Calculated properties

Compound & Method & Cell volume per atom [A^3/atom] \\
\hline
Chevrel-phase NdMo6S8 & r2SCAN & 18.6 \\